First-principles data

hydroxyl-terminated monoclinic HfO2(-111) with 2.3 terminal and 2.3 bridged OH per nm², band of the bend of OH bonded to two Hf (the highest in wavenumber of 3 such; one mode per cell) at the reacting site after the step O-H* + HfCl4 → O-HfCl3* + HCl, 1.3 nm² supercell
functional: r²SCAN+rVV10
remark: such values missed their lab check in r2SCAN+rVV10; the product may have lower forms
harmonic frequency: 1093 1/cm
harmonic wavenumber ν̃ of the deuterated analogue (D instead of H): 792 1/cm

pristine Al(111), band of the antisymmetric Al-N stretch of N bonded to two Al and two C (mixed with the skeletal bend at N bonded to two Al and two C; one mode per cell) at the reacting site after the step SiMe3* → SiMe2* + Me* (earlier: SiMe3(NMe2) dissociates at its bond to NMe2), 1.1 nm² supercell
functional: r²SCAN+rVV10
remark: such values missed their lab check in r2SCAN+rVV10; the product may have lower forms
harmonic frequency: 482 1/cm
harmonic wavenumber ν̃ of the deuterated analogue (D instead of H): 443 1/cm

otherwise H-passivated (110) surface of Si, band of the antisymmetric Si-Cl stretch of Cl bonded to Si (one mode per cell) at the reacting site after the step SiHCl3(g) → SiHCl2* + Cl* (at two bonded surface atoms (bare Ge and bare Ge)), 1.3 nm² supercell
functional: PBEsol
remark: the product may have lower forms
harmonic frequency: 555 1/cm

amorphous InGaZnO4 with 6.9 OH per nm², band of the Si-O stretch of O bonded to Ga and Si (mixed with the Ga-O stretch of O bonded to Ga and Si; one mode per cell) at the reacting site after the step O-H* + SiH3(NiPr2) → O-SiH3* + HNiPr2, 1.2 nm² cell
functional: rev-vdW-DF2
remark: such values missed their lab check in r2SCAN+rVV10; one small patch, and a learned potential made the glass; the product may have lower forms
harmonic frequency: 968 1/cm